Formula & Space group & System & Theory & Shortest distance from Ru to the nearest Ru [Å] & Shortest distance from Ru to the nearest Ta [Å] & Shortest distance from Ru to the nearest C [Å] & Shortest distance from Ta to the nearest Ta [Å] & Shortest distance from Ta to the nearest C [Å] & Shortest distance from C to the nearest C [Å] \\
\hline
TaC & Fm-3m & randomly placed Ru atoms on Ta sites, 2.9 per 100 lattice sites, or 6% of the Ta sites & DFT-PBEsol & 3.26 & 2.89 & 2.12 & 3.03 & 2.13 & 3.00 \\